Simulation summary

| Formula | Space group | System | Theory | Remark | Result |
|---|---|---|---|---|---|
| Fr2N2Br | C2/m | (010) surface, 5.0 Å film | PBEsol | - | WF 1.8 eV |
| (1 0 0)-oriented Au3SnSb2 surface | I4/mmm | 6.0 Å film | HSE06 | doubtful: it includes the strain energy of another functional's geometry | specific surface energy 0.6 J/m2 |
| TaNb2Mo3 | Cmm2 | vanadium substitutional on Ta, 1 in 4 | r2SCAN+SOC | doubtful: it includes the strain energy of another functional's geometry | substitution energy 0.1 eV |
| ScIn2GaO6 | Cm | neutral antisite Ga on the In sublattice (site 1 of 2), 30-atom cell | HSE06 | - | calculated widest band gap in the vicinity of the Fermi level 3.666 eV; calculated energy separation between the highest filled and lowest empty states 3.666 eV |
| MgCd2Hg2Te5 | Cm | Zn substitutional on Hg (site 1 of 2), 1 in 6 | PBE0 | - | calculated widest band gap in the vicinity of the Fermi level 1.844 eV; calculated energy separation between the highest filled and lowest empty states 1.844 eV |
| Y5SnSe4 | I4/m | - | r2SCAN | - | ΔH_f -1.8 eV/atom |
| (1 0 0)-oriented SrNiGe3 surface | I4mm | 6.5 Å film | r2SCAN | - | avg. NN distance r_NN 2.546 Å; extent of the slab's atomic coordinates along the surface normal 4.525 Å; separation of the closest pair of atoms 2.298 Å |
| NbRh4Al5 | P4/mmm | - | HSE06 | doubtful: it includes the strain energy of another functional's geometry | ΔH_f -1.2 eV/atom |
| NbOI3 | C2 | Br substituting for I (site 3 of 3), 16.7% Br | GW (G0W0@r2SCAN) | - | calculated widest band gap in the vicinity of the Fermi level 2.201 eV; calculated energy separation between the highest filled and lowest empty states 2.201 eV |
| strontium monofluorophosphate | P2_1/c | neutral O self-interstitial, 24-atom cell, from the pure elements | r2SCAN | - | formation enthalpy 2.2 eV |
| (11-20)-oriented TiCuAl surface | P-6m2 | 6.3 Å film | r2SCAN+rVV10 | - | WF 4.5 eV |
| BaAuO2 | R-3m | - | r2SCAN+D4 | - | density of electronic states g(E) within roughly 0.2 eV on either side of the Fermi level 1.532 states/eV per atom; mean carrier speed at the Fermi energy 1.502 10⁵ m/s |